[v2-sregTM] MgZr4Cu in P4/mmm, No. 123: density of states within about 0.4 eV of the Fermi level = 0.848 states/eV per atom
[r2SCAN+SOC] NbRh2Al3 in P4/mmm, No. 123, Zn_Al (8-fold site), 1 out of 12: density of states within about 0.4 eV of the Fermi level = 0.320 states/eV per atom